Calculations on an O vacancy with added H near the interface of amorphous Al2O3 on amorphous InGaZn4O7 (6.4 Å into the amorphous InGaZn4O7 from interface 1) with HSE06 (remark: one site in one model; a metastable level; the glass itself may hold the carrier; the passivant doesn't stay bonded at the defect; includes a wider rearrangement of the stack; this method missed its lab check) yield a thermodynamic charge-state transition energy (+3/+2) measured from the valence band top of amorphous InGaZn$_4$O$_7$ of 2.39 eV and a thermodynamic charge-state transition energy (+2/+1) measured from the valence band top of amorphous InGaZn$_4$O$_7$ of 1.64 eV.